DFT results

LDA on r²SCAN+rVV10 geometries predicts that the iron–oxygen vacancy pair (Fe on the Ti site) located at the 180° (100) domain boundary in tetragonal BaTiO<sub>3</sub> (with a and b clamped to SrTiO3, charge +1, defect at (0.5, 0.5, 0.5) and (0, 0.5, 0.5) of the non-polar parent's cell, one defect per 65 Å² of wall, wall moving held flat) (remark: not checked against measurements; may not be converged with the cell's length) has a domain-wall propagation barrier in the absence of the defect, at equal wall area of 0.378 eV. r²SCAN on r²SCAN+rVV10 geometries gives Cd in place of Al at the 180° domain wall on (11-20) in wurtzite AlN (the armchair inversion boundary, charge -1, one defect per 107 Å² of wall, wall moving held flat) (remark: not checked against measurements) a domain-wall propagation barrier in the absence of the defect, at equal wall area of 2.048 eV.